Within r2SCAN+rVV10, the reaction Ru(tmm)(CO)3 → Ru(tmm)(CO)2* + CO (Ru(tmm)(CO)3 = tricarbonyl(trimethylenemethane)ruthenium) at a full inhibitor layer of (dimethylamino)dimethyl(3,3,3-trifluoropropyl)silane (bound by SiMe2(C2H4CF3)(NMe2) + H* → SiC5H10F3* + C2H7N; 2.1 per nm²), less one molecule per cell, on amorphous SiO₂ with 4.1 OH/nm² (1.45 nm² cell) (remark: one patch of a glass that a learned potential made; the slab has a lower form) is found to have a reacting Ru-O distance at the transition state of 2.72 Å and a reacting Ru-C distance at the transition state of 2.85 Å.
The reaction Ru(tmm)(CO)3 → Ru(tmm)(CO)2* + CO (Ru(tmm)(CO)3 = tricarbonyl(trimethylenemethane)ruthenium) at a full inhibitor layer of aniline (bound by aniline + OH* → C6H6N* + H2O; 3.3 per nm²), less one molecule per cell, on hydroxylated h-La₂O₃(0001) with 10.0 OH nm⁻² (1.20 nm² cell) was studied in r2SCAN+rVV10 (remark: the slab has a lower form; the surface has many forms, and lower ones may exist), where its reacting Ru-O distance at the transition state equals 3.01 Å and its reacting Ru-C distance at the transition state equals 3.99 Å.
Within r2SCAN+rVV10, the reaction RuO4 → RuO3* + O* at a full inhibitor layer of octylphosphonic acid (bound by OctPO3H2 → PC8H18O3* + ½ H2; 5.4 per nm²) on bare Cu(111) surface (1.48 nm² cell) (remark: the inhibitors move aside, over an unknown barrier) is found to have a reacting Ru-O distance at the transition state of 2.63 Å, a reacting Ru-Cu distance at the transition state of 2.67 Å and a reacting O-Cu distance at the transition state of 1.99 Å.
Within r2SCAN+rVV10, the reaction [C4H10O3P]* + Ru(tmm)(CO)3 → [C4H10O3P]Ru(tmm)(CO)2* + CO (Ru(tmm)(CO)3 = tricarbonyl(trimethylenemethane)ruthenium) at a full inhibitor layer of butylphosphonic acid (bound by BuPO3H2 → PC4H10O3* + ½ H2; 4.8 per nm²) on bare Pt(111) surface (1.67 nm² cell) (remark: an unconfirmed saddle) is found to have a reacting Ru-O distance at the transition state of 2.54 Å and a reacting Ru-C distance at the transition state of 2.69 Å.